Simulation summary

Compound	Space group	Case	Theory	Remark	Result
Ho3Al4	Immm	-	r2SCAN	4f moments left out; the magnetic order is undecided	net magnetization 0.1 μB per atom
LaSiBO₅	#144	-	Boltzmann equation in the hybrid HSE06	-	relative coherence contribution to the lattice thermal conductivity at room temperature (BTE, HSE06) 8.88 %; highest-to-lowest directional ratio of lattice thermal conductivity κl at room temperature obtained by solving the BTE with HSE06 1.69; κL along the lowest-κ direction at room temperature (HSE06, BTE) 3.41 W/m·K; mean ratio of phonon linewidth to phonon frequency at room temperature from the Boltzmann equation with HSE06 force constants 1.55 %; average lattice thermal conductivity at room temperature (HSE06) 4.19 W/m·K
BaGa2As2	P21/c	-	HSE06, on the structure from r2SCAN+rVV10	-	high-frequency dielectric constant (HSE06) 11.13
spinel CdCr2O4	Fd-3m	-	r2SCAN+U	-	ΔHf -2.1 eV atom⁻¹
magnesium germanium phosphide (MgGeP₂)	#122	-	r2SCAN	-	ΔHf -0.4 eV atom⁻¹
InGeO₃	#162	-	r2SCAN+rVV10	-	calculated Eg 1.9 eV
AgZnInSe₃	#20	start: r²SCAN, carriers: holes	G₀W₀@r2SCAN, with spin-orbit coupling where it matters, at 300 K	-	m*_DOS (holes, G0W0) 0.53 m_e
MgP₂	#12	-	r2SCAN+rVV10	-	volume per atom 20 Å³ per atom